DFT results

InAlAsP in #25
functional: DFT-PBEsol
direction-averaged hole mass m_h (harmonic mean): 0.177 mₑ

CdPbHg2Se4 in #156, 1 + 1 superlattice
functional: DFT-PBE
direction-averaged hole mass m_h (harmonic mean): 0.233 mₑ